tetragonal TiSrO3 (I4/mcm), vacancy–hydrogen defect pair (Va_Sr–H_i), charge 0, spin 1/2, about C1 symmetry, nucleus: Sr with 12 O at 2.56 to 2.93 Å, 2.93 Å from the atom with the most spin by r2SCAN on HSE06 geometries (remark: this charge is never the stable one; some of the distortion may be the host's own) => electric quadrupole coupling constant of strontium-87 15.1 MHz, local spin population from Voronoi analysis -0.002 electrons